Computed values

At the transition-state theory on optB88-vdW//r2SCAN+rVV10 level, H2 adsorbed on O-terminated TiN(111) (a complete O layer on the sites of the next N layer, H on a third of the O) carrying the product of O-H* + MoF6 → O-MoF5* + HF (lateral cell area: 0.93 nm²) (remark: not checked against measurements) shows a Arrhenius activation energy of molecular desorption (250 °C) of 0.04 eV, a log10 of the rate constant of molecular desorption in s⁻¹ (150 °C) of 12.0, a log10 of the rate constant of molecular desorption in s⁻¹ (250 °C) of 12.1, a log10 of the rate constant of molecular desorption in s⁻¹ (350 °C) of 12.1 and a log10 of the rate constant of molecular desorption in s⁻¹ (450 °C) of 12.2.
At the transition-state theory on r2SCAN+rVV10 level, HfCl4 adsorbed on a full inhibitor layer of butyl(dimethylamino)dimethylsilane (bound by SiMe2(nBu)(NMe2) → SiC8H20N* + ½ H2; 1.9 per nm²), less one molecule per cell, on clean (0001) facet of Ru (lateral cell area: 1.57 nm²) (remark: not checked against measurements; with estimated vibrations) shows a Arrhenius activation energy of molecular desorption (250 °C) of 3.30 eV, a log10 of the prefactor of molecular desorption in s⁻¹ (250 °C) of 17.6, a log10 of the rate constant of molecular desorption in s⁻¹ (150 °C) of -21.7, a log10 of the rate constant of molecular desorption in s⁻¹ (250 °C) of -14.2 and a log10 of the rate constant of molecular desorption in s⁻¹ (350 °C) of -9.1.
At the transition-state theory on optB88-vdW//r2SCAN+rVV10 level, bis(ethylcyclopentadienyl)ruthenium adsorbed on a full inhibitor layer of butanethiol (bound by BuSH → C4H9S* + H*; 0.7 per nm²) on dried amorphous SiO2 surface exposing strained Si sites (free OH density 1.4 nm⁻²) (lateral cell area: 1.45 nm²) (remark: not checked against measurements; one patch of a glass that a learned potential made; the slab has a lower form; with estimated vibrations) shows a Arrhenius activation energy of molecular desorption (250 °C) of 1.02 eV, a log10 of the rate constant of molecular desorption in s⁻¹ (150 °C) of 6.0, a log10 of the rate constant of molecular desorption in s⁻¹ (250 °C) of 8.4 and a log10 of the rate constant of molecular desorption in s⁻¹ (350 °C) of 9.9.
At the transition-state theory on HSE06-D3(BJ)//r2SCAN+rVV10 level, MoOCl4 adsorbed on amorphous HfO2 with 6.7 F per nm² (1.19 nm² cell) (remark: not checked against measurements; one patch of a glass that a learned potential made; the slab has a lower form) shows a Arrhenius activation energy of molecular desorption (250 °C) of 1.67 eV, a log10 of the rate constant of molecular desorption in s⁻¹ (150 °C) of -2.3, a log10 of the rate constant of molecular desorption in s⁻¹ (250 °C) of 1.6, a log10 of the rate constant of molecular desorption in s⁻¹ (350 °C) of 4.1 and a log10 of the rate constant of molecular desorption in s⁻¹ (450 °C) of 6.0.
At the transition-state theory on r2SCAN+rVV10 level, H2O adsorbed on a full inhibitor layer of butanoic acid (bound by nPrCOOH → C4H7O2* + ½ H2; 6.1 per nm²) on clean (111) facet of Cu (lateral cell area: 1.48 nm²) (remark: this method missed its lab check on layers' densities and losses; includes a rearrangement of the surface; may be too slow, as its settled product isn't used) shows a Arrhenius activation energy of molecular desorption (250 °C) of 0.72 eV, a log10 of the prefactor of molecular desorption in s⁻¹ (250 °C) of 17.1, a log10 of the rate constant of molecular desorption in s⁻¹ (150 °C) of 8.4, a log10 of the rate constant of molecular desorption in s⁻¹ (250 °C) of 10.1, a log10 of the rate constant of molecular desorption in s⁻¹ (350 °C) of 11.2 and a log10 of the rate constant of molecular desorption in s⁻¹ (450 °C) of 12.0.
According to transition-state theory on r2SCAN+rVV10, MoO2Cl2 adsorbed on a full inhibitor layer of (dimethylamino)trimethylsilane (bound by SiMe3(NMe2) → SiC3H9* + C2H6N*; 1.2 per nm²) on W(110), with half a layer of O in threefold hollows (2×1) (1.70 nm² cell) (remark: not checked against measurements; with estimated vibrations) has a Arrhenius activation energy of molecular desorption (400 °C) of 2.22 eV, a log10 of the prefactor of molecular desorption in s⁻¹ (400 °C) of 18.3, a log10 of the rate constant of molecular desorption in s⁻¹ (250 °C) of -3.2, a log10 of the rate constant of molecular desorption in s⁻¹ (400 °C) of 1.6 and a log10 of the rate constant of molecular desorption in s⁻¹ (550 °C) of 4.6.
According to transition-state theory on HSE06-D3(BJ)//r2SCAN+rVV10, MoO2Cl2 adsorbed on a full inhibitor layer of trimethoxy(phenyl)silane (bound by SiPh(OMe)3 + H* → SiC8H11O2* + CH4O; 1.8 per nm²) on amorphous Al2O3 film surface with an areal OH density of 7.2/nm² (lateral cell area: 1.11 nm²) (remark: not checked against measurements; one patch of a glass that a learned potential made; the slab has a lower form; with estimated vibrations) has a Arrhenius activation energy of molecular desorption (400 °C) of 0.88 eV, a log10 of the rate constant of molecular desorption in s⁻¹ (250 °C) of 10.0, a log10 of the rate constant of molecular desorption in s⁻¹ (400 °C) of 11.9 and a log10 of the rate constant of molecular desorption in s⁻¹ (550 °C) of 13.1.
According to transition-state theory on optB88-vdW//r2SCAN+rVV10, tricarbonyl(trimethylenemethane)ruthenium adsorbed on a full inhibitor layer of butylphosphonic acid (bound by BuPO3H2 → PC4H10O3* + H*; 2.8 per nm²), less one molecule per cell, on wurtzite-type CoO(0001) surface with a bridging OH coverage of 5.7 nm⁻² (model of the native oxide of Co) (lateral cell area: 1.40 nm²) (remark: not checked against measurements; this method nearly closes the oxide's gap; with estimated vibrations) has a Arrhenius activation energy of molecular desorption (250 °C) of 1.09 eV, a log10 of the rate constant of molecular desorption in s⁻¹ (150 °C) of 4.6, a log10 of the rate constant of molecular desorption in s⁻¹ (250 °C) of 7.1 and a log10 of the rate constant of molecular desorption in s⁻¹ (350 °C) of 8.7.
According to transition-state theory on rev-vdW-DF2//r2SCAN+rVV10, tricarbonyl(trimethylenemethane)ruthenium adsorbed on a full inhibitor layer of pyridine (bound by pyridine → C5H4N* + H*; 2.0 per nm²) on amorphous MoO3 with 4.1 OH/nm² (model of the native oxide on Mo) (lateral cell area: 1.46 nm²) (remark: not checked against measurements; a structure isn't fully relaxed; one patch of a glass that a learned potential made; with estimated vibrations) has a Arrhenius activation energy of molecular desorption (250 °C) of 0.63 eV, a log10 of the rate constant of molecular desorption in s⁻¹ (150 °C) of 10.0, a log10 of the rate constant of molecular desorption in s⁻¹ (250 °C) of 11.5 and a log10 of the rate constant of molecular desorption in s⁻¹ (350 °C) of 12.4.
According to transition-state theory on optB88-vdW//r2SCAN+rVV10, tetrakis(dimethylamido)hafnium adsorbed on bare NiSi(010), in the setting Pnma, whose b is the shortest axis (1.13 nm² cell) (remark: not checked against measurements; crowded by its periodic images; the slab has a lower form) has a Arrhenius activation energy of molecular desorption (250 °C) of 2.98 eV, a log10 of the rate constant of molecular desorption in s⁻¹ (150 °C) of -11.0, a log10 of the rate constant of molecular desorption in s⁻¹ (250 °C) of -4.2, a log10 of the rate constant of molecular desorption in s⁻¹ (350 °C) of 0.4 and a log10 of the rate constant of molecular desorption in s⁻¹ (450 °C) of 3.7.
At the transition-state theory on r2SCAN+rVV10 level, MoCl5 adsorbed on a full inhibitor layer of (dimethylamino)trimethylsilane (bound by SiMe3(NMe2) + H* → SiC3H9* + C2H7N; 3.4 per nm²), less one molecule per cell, on Si(100)-(2×1) surface with one OH and one H per dimer and all OH groups aligned on one side of the row (lateral cell area: 1.18 nm²) (remark: not checked against measurements; an electron may have moved between the precursor and the surface; with estimated vibrations) shows a Arrhenius activation energy of molecular desorption (400 °C) of 1.01 eV, a log10 of the prefactor of molecular desorption in s⁻¹ (400 °C) of 16.4, a log10 of the rate constant of molecular desorption in s⁻¹ (250 °C) of 6.6, a log10 of the rate constant of molecular desorption in s⁻¹ (400 °C) of 8.8 and a log10 of the rate constant of molecular desorption in s⁻¹ (550 °C) of 10.1.
According to transition-state theory on r2SCAN+rVV10, H2O adsorbed on a full inhibitor layer of butyltrihydroxysilane (bound by Si(nBu)(OH)3 + NH2* → SiC4H11O3* + NH3; 3.4 per nm²) on a-Si3N4 slab terminated by NH2 (4.3 nm⁻²) and NH (4.3 nm⁻²) (lateral cell area: 1.16 nm²) (remark: this method missed its lab check on layers' densities and losses; one patch of a glass that a learned potential made; the slab has a lower form) has a Arrhenius activation energy of molecular desorption (250 °C) of 0.45 eV, a log10 of the prefactor of molecular desorption in s⁻¹ (250 °C) of 16.5, a log10 of the rate constant of molecular desorption in s⁻¹ (150 °C) of 11.2, a log10 of the rate constant of molecular desorption in s⁻¹ (250 °C) of 12.2 and a log10 of the rate constant of molecular desorption in s⁻¹ (350 °C) of 12.9.
At the transition-state theory on r2SCAN+rVV10 level, HfCl4 adsorbed on a full inhibitor layer of 3-hexyne (bound by hexyne → C6H9* + ½ H2; 3.2 per nm²) on bare TaN(100), cubic phase, distorted (lateral cell area: 1.54 nm²) (remark: not checked against measurements; the ideal slab's distortion is peculiar to this cell; with estimated vibrations) shows a Arrhenius activation energy of molecular desorption (250 °C) of 0.39 eV, a log10 of the prefactor of molecular desorption in s⁻¹ (250 °C) of 16.5, a log10 of the rate constant of molecular desorption in s⁻¹ (150 °C) of 11.8 and a log10 of the rate constant of molecular desorption in s⁻¹ (250 °C) of 12.7.
At the transition-state theory on optB88-vdW//r2SCAN+rVV10 level, MoCl5 adsorbed on a full inhibitor layer of octylphosphonic acid (bound by OctPO3H2 → PC8H18O3* + ½ H2; 5.9 per nm²) on bare Mo(110) (1.54 nm² cell) (remark: not checked against measurements; the adsorbed precursor is ionized, so this holds only at about one per cell; with estimated vibrations) shows a Arrhenius activation energy of molecular desorption (400 °C) of 1.10 eV, a log10 of the rate constant of molecular desorption in s⁻¹ (250 °C) of 6.2, a log10 of the rate constant of molecular desorption in s⁻¹ (400 °C) of 8.6 and a log10 of the rate constant of molecular desorption in s⁻¹ (550 °C) of 10.1.
According to transition-state theory on rev-vdW-DF2//r2SCAN+rVV10, HfCl4 adsorbed on a full inhibitor layer of 3-hexyne (bound by hexyne + H* → C6H11*; 2.8 per nm²) on model native oxide of Cu: Cu2O(100), bridging OH coverage 5.6 per nm² (lateral cell area: 1.43 nm²) (remark: not checked against measurements; it binds more strongly between the inhibitors; with estimated vibrations) has a Arrhenius activation energy of molecular desorption (250 °C) of 0.85 eV, a log10 of the rate constant of molecular desorption in s⁻¹ (150 °C) of 8.0, a log10 of the rate constant of molecular desorption in s⁻¹ (250 °C) of 10.0 and a log10 of the rate constant of molecular desorption in s⁻¹ (350 °C) of 11.3.